DFT (PBE) predicts that the (110) surface of rock-salt PbSe (Fm-3m) (8.8 Å film) has an electron affinity of 3.56 eV. In the lab, PbSe (Fm-3m) shows an electron affinity of 4.2 eV.

r2SCAN meta-GGA gives a (11-20) slab of Al4C2Si (R-3m) (d_slab = 8.9 Å) a work function φ of 4.05 eV.

DFT (PBE) gives CuS2 (Pnnm) a lattice constant a of 4.730 Å, a cell length b of 5.872 Å, a lattice parameter c of 3.636 Å, a volumetric mass density of 4.199 g/cm^3, an average distance from each atom to its closest neighbor of 2.185 Å and a shortest nearest-neighbor distance of 2.046 Å. Experimentally, CuS2 (pyrite type, Pa-3) has a density of 4.24 g/cm³.

DFT-LDA gives a (11-20) slab of Al2CTe (R3m) (d_slab = 7.2 Å) (remark: doubtful: it includes the strain energy of another functional's geometry) a surface energy γ of 0.73 J/m².

PBE+D3(BJ) predicts that a sheet of HfSTe (P3m1) (1 layer) has an energy of cleavage of 0.43 J/m².

DFT (PBEsol) gives Sn2MnMgNi4 (P4/mmm) (remark: doubtful: it includes the strain energy of another functional's geometry) an enthalpy of mixing ΔH_mix from the Fm-3m end members Ni2MnSn and Ni2MgSn of 0.332 meV atom⁻¹.

DFT (PBEsol) gives a (100) slab of CrYO3 (Pnma) (d_slab = 11.1 Å) (remark: not the ground state) a net magnetization of 0.60 μB per atom.

DFT (PBEsol) gives C_N (next to 4 Ge) in SnGe5N8 (R-3m) (1-in-16 replacement) a lattice constant a of 5.907 Å, a lattice parameter c of 14.73 Å, a doped-site bond distance d_avg, averaged over the 4 nearest neighbours of 2.044 Å and a per-atom volume change ΔV/V_0 of 0.871 %.

revPBE+D3(BJ) gives CuAu-I ordered GaInAs2 a theoretical energy separation between the highest filled and lowest empty states of 0.000 eV.

PET-OMat-S (machine-learned potential) predicts that neutral V_Sb in A15 Ti3Sb (supercell of 32 atoms, under titanium-rich conditions) has a formation energy of 2.59 eV.

DFT (PBEsol) gives the (100) surface of VReSi4 (C2/m) (7.7 Å film) a surface energy γ of 2.64 J/m².

DFT (PBEsol) predicts that CdAu (R-3m) has a lattice constant a of 3.013 Å and a lattice parameter c of 13.96 Å.

LAK gives NiCoB (Fmmm) a density of states N(E) averaged over approximately E_F ± 0.4 eV of 0.651 states/eV per atom, a spin polarisation near the Fermi level of -52.23 % and a largest on-site spin moment of 1.591 μ_B.

DFT (PBEsol) gives C_N in Ge3N4 (I-43d) (12.5% C substitution) a lattice constant a of 6.861 Å, a doped-site bond distance d_avg, averaged over the 3 nearest neighbours of 1.898 Å and a per-atom volume change ΔV/V_0 of 2.102 %.

DFT (PBE) gives the (110) surface of L10 MnGa (P4/mmm) (7.7 Å film) a density of states N(E) averaged over approximately E_F ± 0.2 eV of 0.860 states/eV per atom and a largest on-site spin moment of 3.138 μ_B.

LAK gives Cd2MgTe2S (Imm2) an electron effective mass of 0.17 m₀.

DFT (PBE) gives the (010) surface of Nb2SC (Imm2) (9.5 Å film) a surface energy γ of 2.25 J/m².

DFT (PBE) predicts that a (110)-oriented film of Ta (thickness t ≈ 9 Å) has a work function φ of 4.80 eV.

DFT-LDA gives Hf_Ti in a sheet of TiCdCl6 (1-in-4 replacement) a valence band maximum below the vacuum level of 7.98 eV.

DFT (PBEsol) gives a (10-10) slab of ZnRbBr3 (P6_3/mmc) (d_slab = 19.1 Å) an electron affinity of 2.53 eV.

DFT (PBE) predicts that Y12O17Cl (P-1) has a lattice constant a of 7.168 Å, a cell length b of 7.201 Å and a lattice parameter c of 9.361 Å.

DFT (PBEsol) gives a vanadium-on-tantalum substitution in Nb2TaTiC2 (P3m1) (1-in-4 replacement) a lattice constant a of 3.067 Å, a lattice parameter c of 9.780 Å, a doped-site bond distance d_avg, averaged over the 3 nearest neighbours of 2.050 Å and a per-atom volume change ΔV/V_0 of -1.337 %.

r2SCAN meta-GGA predicts that the (100) surface of Sc2In2AlN5 (C2/m) (9.1 Å film) has a work function φ of 5.13 eV.

DFT-LDA predicts that the (0001) surface of Zr3C2 (R-3c) (10.7 Å film) (remark: doubtful: it includes the strain energy of another functional's geometry) has a surface energy γ of 1.14 J/m².